Computed values

Y<sub>2</sub>MnBBi (space group P2/c) by r2SCAN+rVV10 (remark: the magnetic order is undecided) → largest atomic moment 3.64 μB, magnetisation 0.13 T, size of the spin polarisation at Fermi level 2 %, lead of parallel spins over the best other order -95 meV per magnetic atom
FeNi<sub>2</sub>Au (space group Pmc2<sub>1</sub>) by r²SCAN (remark: the magnetic order is undecided) → largest atomic moment 3.13 μB, magnetisation 1.01 T, size of the spin polarisation at Fermi level 36 %, lead of parallel spins over the best other order 0.0 meV per magnetic atom
RuCu (space group Pmma) by r²SCAN (remark: the magnetic order is undecided) → largest atomic moment 0.30 μB, magnetisation 0.00 T, size of the spin polarisation at Fermi level 0.00 %, lead of parallel spins over the best other order -2 meV per magnetic atom
NaSr<sub>5</sub>Ni<sub>5</sub>O<sub>15</sub> (space group P1) by r2SCAN+U → largest atomic moment 0.92 μB, magnetisation 0.04 T
ThCo<sub>2</sub> (space group Cmmm) by r²SCAN → largest atomic moment 1.58 μB, magnetisation 0.00 T, size of the spin polarisation at Fermi level 0.00 %, lead of parallel spins over the best other order -34.1 meV per magnetic atom
ZnNi<sub>2</sub>GeO<sub>5</sub> (space group C2/m) by r2SCAN+U → largest atomic moment 1.69 μB, magnetisation 0.00 T, lead of parallel spins over the best other order -49 meV per magnetic atom
MgMn<sub>22</sub>B<sub>6</sub> (space group Fm-3m) by r²SCAN (remark: the magnetic order is undecided) → largest atomic moment 3.57 μB, magnetisation 0.14 T, size of the spin polarisation at Fermi level 20 %, lead of parallel spins over the best other order -259.9 meV per magnetic atom
Ni<sub>2</sub>ZrO<sub>5</sub> (space group R-3m) by r2SCAN+U → largest atomic moment 1.77 μB, magnetisation 0.00 T, lead of parallel spins over the best other order -77 meV per magnetic atom
Ni<sub>7</sub>Ge (space group Fm-3m) by r²SCAN → largest atomic moment 0.88 μB, magnetisation 0.51 T, size of the spin polarisation at Fermi level 68 %, lead of parallel spins over the best other order 33 meV per magnetic atom
Ag<sub>5</sub>TiS<sub>4</sub> (space group P-1) by r2SCAN+rVV10 (remark: the magnetic order is undecided) → largest atomic moment 0.42 μB, magnetisation 0.00 T, lead of parallel spins over the best other order 0.0 meV per magnetic atom
YTa<sub>3</sub>V<sub>2</sub>Fe<sub>12</sub> (space group I-4m2) by r²SCAN → largest atomic moment 2.52 μB, magnetisation 0.98 T, size of the spin polarisation at Fermi level 14 %
Ni<sub>2</sub>Sc<sub>2</sub>Te<sub>5</sub> (space group R-3m) by r2SCAN+rVV10 → largest atomic moment 0.50 μB, magnetisation 0.00 T, size of the spin polarisation at Fermi level 0.00 %, lead of parallel spins over the best other order -7 meV per magnetic atom
CaNi<sub>5</sub> (space group P6/mmm) by r²SCAN → largest atomic moment 0.62 μB, magnetisation 0.38 T, size of the spin polarisation at Fermi level 69 %, lead of parallel spins over the best other order 30 meV per magnetic atom
AgSiF6 (space group P-1) by r²SCAN (remark: the magnetic order is undecided) → largest atomic moment 0.62 μB, magnetisation 0.12 T
Zr<sub>2</sub>Nb<sub>6</sub>Mn<sub>9</sub>Si<sub>2</sub> (space group P-6m2) by r²SCAN (remark: the magnetic order is undecided) → largest atomic moment 2.95 μB, magnetisation 0.10 T, size of the spin polarisation at Fermi level 0.00 %
Mn<sub>4</sub>BiAs<sub>2</sub> (space group R-3m) by r²SCAN → largest atomic moment 4.17 μB, magnetisation 0.00 T, size of the spin polarisation at Fermi level 0.00 %, lead of parallel spins over the best other order -237.3 meV per magnetic atom
CaCuZnMnSe4 (space group P3m1, trigonal) by r²SCAN → largest atomic moment 4.36 μB, magnetisation 0.00 T, size of the spin polarisation at Fermi level 0.00 %, lead of parallel spins over the best other order -66 meV per magnetic atom
RuNbO<sub>5</sub> (space group P-1) by HSE06+D3 → largest atomic moment 1.32 μB, magnetisation 0.00 T, lead of parallel spins over the best other order -243 meV per magnetic atom
CuHfWS<sub>4</sub> (space group Imm2) by r²SCAN → largest atomic moment 0.56 μB, magnetisation 0.00 T, size of the spin polarisation at Fermi level 0.00 %, lead of parallel spins over the best other order -477 meV per magnetic atom
MgRu (space group P1) by r²SCAN (remark: the magnetic order is undecided) → largest atomic moment 0.37 μB, magnetisation 0.00 T, size of the spin polarisation at Fermi level 0.00 %, lead of parallel spins over the best other order -1 meV per magnetic atom
HfMnAl (space group Imma) by r²SCAN → largest atomic moment 3.25 μB, magnetisation 0.00 T, size of the spin polarisation at Fermi level 0.00 %, lead of parallel spins over the best other order -9 meV per magnetic atom
MnCuGe (space group F-43m) by r²SCAN → largest atomic moment 3.92 μB, magnetisation 1.00 T, size of the spin polarisation at Fermi level 57 %, lead of parallel spins over the best other order 132 meV per magnetic atom
NaSr3Ti2V2N8 (space group P4mm) by r²SCAN → largest atomic moment 0.42 μB, magnetisation 0.00 T, lead of parallel spins over the best other order -10 meV per magnetic atom
Na<sub>2</sub>CuCoSe<sub>2</sub> (space group Pmma) by r²SCAN → largest atomic moment 1.91 μB, magnetisation 0.00 T, size of the spin polarisation at Fermi level 0.00 %, lead of parallel spins over the best other order -12 meV per magnetic atom
Ti3S4F (space group P63/mmc) by r2SCAN+rVV10 (remark: the magnetic order is undecided) → largest atomic moment 1.15 μB, magnetisation 0.00 T, size of the spin polarisation at Fermi level 0.00 %, lead of parallel spins over the best other order -2 meV per magnetic atom
Zn<sub>3</sub>MnO<sub>4</sub> (space group P3m1) by r2SCAN+U → largest atomic moment 3.96 μB, magnetisation 0.00 T, lead of parallel spins over the best other order -125 meV per magnetic atom
CuFeSc<sub>2</sub>O<sub>5</sub> (space group Pmn2<sub>1</sub>) by r2SCAN+U → largest atomic moment 3.81 μB, magnetisation 0.00 T, lead of parallel spins over the best other order -65.5 meV per magnetic atom
Na2Ca4Ni3ScO12 (space group C2) by r²SCAN → largest atomic moment 1.91 μB, magnetisation 0.00 T, lead of parallel spins over the best other order -2 meV per magnetic atom
NaCoTaO<sub>4</sub> (space group P2<sub>1</sub>/c) by r2SCAN+U (remark: the magnetic order is undecided) → largest atomic moment 2.60 μB, magnetisation 0.45 T, lead of parallel spins over the best other order -1 meV per magnetic atom
MnCoAl<sub>2</sub> (space group P4<sub>2</sub>/mmc) by r²SCAN → largest atomic moment 3.12 μB, magnetisation 0.45 T, size of the spin polarisation at Fermi level 47 %, lead of parallel spins over the best other order 54 meV per magnetic atom
Ba<sub>4</sub>HfIr<sub>2</sub>O<sub>12</sub> (space group R-3m) by r²SCAN (remark: the magnetic order is undecided) → largest atomic moment 0.99 μB, magnetisation 0.00 T
LaNi2NO5 (space group P1) by r2SCAN+U → largest atomic moment 1.66 μB, magnetisation 0.00 T, lead of parallel spins over the best other order -101 meV per magnetic atom